Simulation summary

SCAN predicts that a sheet of InBiSeTe₂ (two layers, turned 180°, Te over Se) (remark: doubtful) has an ionization potential of 5.67 eV. EAM (force field) gives Fe2Co2PdPtNi2 (space group R3m) (2 + 2 superlattice) a cell volume per atom of 12.1 Å³ per atom. LDA (VWN) predicts that Fe₂PtNi (space group P4/mmm, tetragonal) (3 + 3 superlattice) has a density of states N(E) averaged over approximately EF ± 0.4 eV of 0.926 states/eV per atom, a spin polarisation of the electronic states near the Fermi level of -45.92 % and a largest single-site spin moment (m_max) of 2.780 Bohr magnetons. PBEsol gives Sn₂Ge₂SeSTe₂ (space group P4mm, tetragonal) (1 + 1 superlattice) a cell volume per atom of 26.4 Å³ per atom. PBE predicts that Bi₈AuPd (space group C222, orthorhombic) has a computed bandgap of 0.00 eV. PET-OMat-S (machine-learned potential) predicts that Ni₂FeMnGe₂ (space group P3̄m1, trigonal) (1 + 1 superlattice) has a Hill-averaged shear modulus GH of 53.81 GPa, a Young's modulus (Voigt–Reuss–Hill average) of 141.2 GPa and a highest Gamma-point phonon wavenumber of the calculated cell of 275.7 cm-1. r2SCAN gives WTiZrN₃ (space group P3m1, trigonal) a heat of formation of -1.23 eV per atom. r2SCAN+D3(BJ) gives ordered Rb₀.₅K₀.₅Cl (space group P4/mmm, tetragonal) (1 + 1 superlattice) a cell volume per atom of 27.8 Å³ per atom. PBE gives NbTi₅ (space group Cm, monoclinic) a cell volume per atom of 17.5 Å³ per atom. PBE predicts that GaIn₂Sb₃ (space group I4̄m2, tetragonal) has a cell volume per atom of 34.3 Å³ per atom. PBEsol+U predicts that alpha-FeSO₄ has a total magnetic moment per atom of 0.67 μ_B/atom. PBE+D3(BJ) gives a sheet of ScBiSe2Te (two layers, turned 180°, Te over Sc) (remark: doubtful) an ionization potential of 6.17 eV.